DFT results

crystal & symmetry & case & functional & remark & result \\
\hline
Sc$_3$In$_3$GaN$_7$ & R3m, no. 160 & +1% biaxial strain parallel to (0001), zero out-of-plane strain & r2SCAN & - & lowest zone-centre optic mode frequency (negative when imaginary) 63.55 cm^-1; orientationally averaged electronic relative permittivity ε$_r$,∞ 8.903; n$_{avg}$ (long-wavelength limit, mean over directions) 2.984 \\
CaB$_2$GeO$_6$ & R$\bar{3}$, no. 148 & - & optB88-vdW & - & lowest zone-centre optic mode frequency (negative when imaginary) 187.7 cm^-1 \\
Ga$_2$AlP$_2$As & I$\bar{4}$m2, no. 119 & at a pressure of 3 GPa & PBEsol & - & lowest zone-centre optic mode frequency (negative when imaginary) 79.09 cm^-1; direction-averaged lattice contribution to the thermal conductivity at 300 K 30.07 W m⁻¹ K⁻¹; lattice thermal conductivity perpendicular to the c axis at 300 K 32.95 W m⁻¹ K⁻¹; isotopically pure lattice thermal conductivity κ$_{pure}$ at 300 K, averaged over x, y and z 30.53 W m⁻¹ K⁻¹ \\
ZnS & R3m & +1.5% biaxial strain in the (0001) plane & HSE06 & - & lowest zone-centre optic mode frequency (negative when imaginary) 58.32 cm^-1 \\
CaPt$_2$Zn$_3$ & P6/mmm, no. 191 & - & HSE06 & - & lowest zone-centre optic mode frequency (negative when imaginary) 87.06 cm^-1 \\
CoSnCl$_5$F & P1, no. 1 & at a pressure of 2 GPa & PBEsol & - & lowest zone-centre optic mode frequency (negative when imaginary) 82.36 cm^-1 \\
NaLaVO4 & P4/nmm & -1.5% uniaxial strain along [001] & PBEsol & not the ground state & lowest zone-centre optic mode frequency (negative when imaginary) 69.94 cm^-1 \\
Cr$_2$GaB & P6$_3$/mmc, no. 194 & - & PET-OMat-S (machine-learned potential) & - & lowest zone-centre optic mode frequency (negative when imaginary) 98.67 cm^-1 \\
W5VN6 & P-6m2 & - & PBEsol & - & lowest zone-centre optic mode frequency (negative when imaginary) 55.47 cm^-1; phonon resistivity ρ$_{ph}$ perpendicular to c at T = 300 K 32.74 μΩ·cm; phonon-limited resistivity along the c axis at 300 K 37.42 μΩ·cm; electron-phonon interaction constant lambda 1.359; average distance an electron travels between collisions at 300 K 2.228 nm \\
ZrTiGe$_2$O$_8$ & Immm, no. 71 & at a pressure of 5 GPa & rigid-ion Morse (force field) & - & lowest zone-centre optic mode frequency (negative when imaginary) 172.5 cm^-1 \\
BiAg$_2$GaS$_4$ & I$\bar{4}$, no. 82 & - & r2SCAN & - & lowest zone-centre optic mode frequency (negative when imaginary) 19.19 cm^-1 \\
thallium bismuth ditelluride & R3m, no. 160 & - & r2SCAN & - & lowest zone-centre optic mode frequency (negative when imaginary) 36.86 cm^-1 \\